Simulation summary

With r²SCAN, we obtain for Ni5BeGe3 (P63/mcm) a formation enthalpy of -0.2 eV atom⁻¹.
Measurements on CoO (Fm-3m) find a formation enthalpy of -237.9 kJ/mol (cubic, 298.15 K). With r²SCAN, we obtain for rock-salt CoO (Fm-3m) a formation enthalpy of -1.1 eV atom⁻¹.
Calculations on ZrTi11O24 (No. 8) with r²SCAN yield a formation enthalpy of -3.3 eV atom⁻¹.
With HSE06, we obtain for Ni3InBi (No. 62) a formation enthalpy of -0.1 eV atom⁻¹.
With r²SCAN+rVV10, we obtain for Pa(OH)5·H2O (No. 8) a formation enthalpy of -1.7 eV atom⁻¹.
With r²SCAN+rVV10, we obtain for CsZr12Si12Te7Se5I (No. 38) a formation enthalpy of -1.1 eV atom⁻¹.
Calculations on Tm2InSi2 (No. 127) with r²SCAN yield a formation enthalpy of -0.7 eV atom⁻¹.
Calculations on K3Sr2Ca2Bi3F20 (No. 141) with r²SCAN yield a formation enthalpy of -3.3 eV atom⁻¹.
With r²SCAN, we obtain for KSbF6 (No. 132) a formation enthalpy of -2.8 eV atom⁻¹.
Calculations on MgNi8Pt19Ag6Au2 (No. 164) with r²SCAN yield a formation enthalpy of -0.1 eV atom⁻¹.
With r²SCAN+rVV10, we obtain for Ti4WO11 (No. 11) a formation enthalpy of -3.1 eV atom⁻¹.
Calculations on La2SiTe2 (P21/m) with r²SCAN yield a formation enthalpy of -1.4 eV atom⁻¹.
Calculations on ZnBeS2 (No. 122) with HSE06 yield a formation enthalpy of -1.1 eV atom⁻¹.
Calculations on Cu2ReCl6 (P21/c) with r²SCAN+rVV10 yield a formation enthalpy of -0.8 eV atom⁻¹.
With r²SCAN, we obtain for MnAl2O5 (No. 9) a formation enthalpy of -2.8 eV atom⁻¹.
Calculations on Zr9Au4C6 (No. 139) with r²SCAN yield a formation enthalpy of -0.8 eV atom⁻¹.
Calculations on Si2SeS3 (P21/c) with r²SCAN yield a formation enthalpy of -0.7 eV atom⁻¹.
Calculations on Al2GeO5 (No. 9) with HSE06 yield a formation enthalpy of -2.6 eV atom⁻¹.
With r²SCAN, we obtain for BaCd4Al12Se9S12 (Fmm2) a formation enthalpy of -1.1 eV atom⁻¹.
With r²SCAN, we obtain for Ta2CN (No. 141) a formation enthalpy of -0.9 eV atom⁻¹.
Calculations on In2AlAs3 (No. 9) with r²SCAN+rVV10 yield a formation enthalpy of -0.4 eV atom⁻¹.
Calculations on Ag2SiS3 (No. 14) with HSE06 yield a formation enthalpy of -0.5 eV atom⁻¹.
With r²SCAN, we obtain for AlBO3 (No. 15) a formation enthalpy of -2.9 eV atom⁻¹.
With r²SCAN, we obtain for Sc3Co7B2 (No. 166) a formation enthalpy of -0.3 eV atom⁻¹.